formula  symmetry  functional  remark  result
Ba3ZnO4  No. 62  derived from a search for surface states (r²SCAN)  may differ on a face or cut of like energy  surface-to-bulk band gap ratio (semilocal DFT) 58 %
NbSi  Cmcm  r²SCAN+rVV10  -  shear modulus 109 GPa; modulus of elasticity in tension 277 GPa